DFT results

At the PW6B95-D3(BJ)//ωB97X-D3(BJ) level, the reactant complex of the gas-phase oxygen transfer MoO3 + CO → MoO2 + CO2 (singlet) (remark: not checked against measurements) shows an enthalpy at 298 K relative to the separated reactants of -121.5 kJ/mol.

According to PBE0-D3(BJ)//ωB97X-D3(BJ), an intermediate of the gas-phase ligand exchange Co(tmeda)Cl2 + AlH3 → CoH(tmeda)Cl + AlH2Cl (quartet, with both the old and the new bonds; tmeda: tetramethylethylenediamine) (remark: not checked against measurements) has an enthalpy at 298 K relative to the separated reactants of -123.1 kJ/mol.

At the PBE0-D3(BJ)//ωB97X-D3(BJ) level, the product complex for the gas-phase ligand-exchange reaction MoO2F2 + AlH3 → MoH(O)2F + AlH2F (singlet) (remark: not checked against measurements) shows an enthalpy at 298 K relative to the separated reactants of -218.1 kJ/mol.

According to PBE0-D3(BJ)//ωB97X-D3(BJ), the reactant complex of the gas-phase oxidative addition Rh(C2H4)Cp + CH4 → RhH(C2H4)(CH3)Cp (singlet) (remark: not checked against measurements) has an enthalpy at 298 K relative to the separated reactants of -32.0 kJ/mol.

At the PW6B95-D3(BJ)//ωB97X-D3(BJ) level, the gas-phase adduct of GaF3 with HCl preceding protonolysis to GaClF2 and HF (singlet) (remark: not checked against measurements) shows an enthalpy at 298 K relative to the separated reactants of -43.1 kJ/mol.

At the PBE0-D3(BJ)//ωB97X-D3(BJ) level, an intermediate in the insertion RhH(CO)4(g) + SiH2(g) → Rh(SiH3)(CO)4(g) (singlet, with both the old and the new bonds) (remark: not checked against measurements) shows an enthalpy at 298 K relative to the separated reactants of -86.1 kJ/mol.

According to PW6B95-D3(BJ)//ωB97X-D3(BJ), an intermediate of the gas-phase ligand exchange MoCl4 + AlH3 → MoHCl3 + AlH2Cl (triplet, with both the old and the new bonds) (remark: not checked against measurements) has an enthalpy at 298 K relative to the separated reactants of -116.2 kJ/mol.

At the PW6B95-D3(BJ)//ωB97X-D3(BJ) level, the reactant complex of the gas-phase oxygen transfer RhCl3 + N2O → RhOCl3 + N2 (singlet) (remark: not checked against measurements; a ground state's spin is unsure) shows an enthalpy at 298 K relative to the separated reactants of -37.7 kJ/mol.